Simulation summary

When Mo₂Ru₃ [No. 139] is calculated with r²SCAN, the theoretical density is 11.12 g/cm³, the average distance from each atom to its closest neighbor is 2.583 Å, the lattice parameter a is 3.160 Å, the c lattice constant is 14.82 Å and the mean distance d_avg of the 8 nearest atoms from the Mo site is 2.651 Å.

We ran HSE06 on lanthanum niobate [No. 125] and found that its theoretical density is 5.907 g/cm³, its average distance from each atom to its closest neighbor is 1.971 Å, its lattice parameter a is 5.662 Å, its c lattice constant is 5.188 Å and its mean distance d_avg of the 6 nearest atoms from the La site is 2.504 Å. When LaNbO4 (monoclinic, C2/c) is measured, the density is 5.906 g/cm³ (powder, X-ray density, XRD unit cell).

When AuPdSn [P4/nmm] is calculated with r²SCAN, the theoretical density is 12.35 g/cm³, the average distance from each atom to its closest neighbor is 2.744 Å, the lattice parameter a is 4.139 Å, the c lattice constant is 6.627 Å and the mean distance d_avg of the 8 nearest atoms from the Pd site is 2.848 Å.

When TaNb₂Co₆Ga₃ [No. 71] is calculated with r²SCAN, the theoretical density is 9.921 g/cm³, the average distance from each atom to its closest neighbor is 2.560 Å, the lattice parameter a is 4.186 Å, the b-axis lattice constant is 5.918 Å, the c lattice constant is 12.56 Å and the avg. distance from Ta to its 8 NNs is 2.558 Å.

We ran r²SCAN on La₂NiSn [No. 160] and found that its theoretical density is 7.432 g/cm³, its average distance from each atom to its closest neighbor is 2.890 Å, its lattice parameter a is 4.570 Å, its c lattice constant is 16.87 Å and its mean distance d_avg of the 3 nearest atoms from the Ni site is 2.670 Å.

When Sr₂NiCu [No. 160] is calculated with r²SCAN, the theoretical density is 4.125 g/cm³, the average distance from each atom to its closest neighbor is 2.773 Å, the lattice parameter a is 4.190 Å, the c lattice constant is 23.63 Å and the mean distance d_avg of the 3 nearest atoms from the Ni site is 2.419 Å.

When K₂RhO₂F [No. 164] is calculated with r²SCAN, the theoretical density is 4.624 g/cm³, the average distance from each atom to its closest neighbor is 2.327 Å, the lattice parameter a is 3.262 Å, the c lattice constant is 9.041 Å and the mean distance d_avg of the 6 nearest atoms from the K site is 2.602 Å.

When NaAlHfPbO6 [R3] is calculated with HSE06, the theoretical density is 7.476 g/cm³, the average distance from each atom to its closest neighbor is 1.990 Å, the lattice parameter a is 5.306 Å, the c lattice constant is 14.53 Å, the avg. distance from Pb to its 6 NNs is 2.182 Å and the avg. distance from Hf to its 6 NNs is 2.090 Å.

We ran r²SCAN on Ti₃PtB₄ [No. 47] and found that its theoretical density is 7.727 g/cm³, its average distance from each atom to its closest neighbor is 2.046 Å, its lattice parameter a is 3.022 Å, its b-axis lattice constant is 3.313 Å, its c lattice constant is 8.198 Å and its Ti-site bond distance averaged over the first neighbor shell is 2.376 Å.

We ran r²SCAN on MgMn₃AuSn [No. 160] (remark: not the ground state; doubtful) and found that its theoretical density is 9.370 g/cm³, its average distance from each atom to its closest neighbor is 2.514 Å, its lattice parameter a is 4.752 Å, its c lattice constant is 13.72 Å, its avg. distance from Mn to its 6 NNs is 2.470 Å and its avg. distance from Au to its 6 NNs is 2.667 Å.

When Ti₄Ru₃Cu [No. 47] is calculated with r²SCAN, the theoretical density is 8.062 g/cm³, the average distance from each atom to its closest neighbor is 2.648 Å, the lattice parameter a is 3.073 Å, the b-axis lattice constant is 4.320 Å, the c lattice constant is 8.661 Å and the mean distance d_avg of the 8 nearest atoms from the Ru site is 2.653 Å.

We ran r²SCAN on CaNi4SiP2 [P4/mmm] and found that its theoretical density is 5.678 g/cm³, its average distance from each atom to its closest neighbor is 2.337 Å, its lattice parameter a is 3.843 Å, its c lattice constant is 7.226 Å and its mean distance d_avg of the 8 nearest atoms from the Si site is 2.320 Å.